First-principles data

Na3SbS4 (I-43m) was studied in r2SCANh, where its calculated energy band gap equals 3.17 eV.
Within r2SCAN+D3(BJ)-ATM, TaIr3Al2 (P4/mmm) is found to have a calculated energy band gap of 0.00 eV.
HfTi2V6Mn3 (Immm) ((001)-plane biaxial strain: -3.6%) was studied in BEEF-vdW, where its calculated energy band gap equals 0.00 eV.
Within DFT-LDA, BaScF5 (P4/mmm) (keeping the BaYF5 lattice) is found to have a calculated energy band gap of 4.30 eV.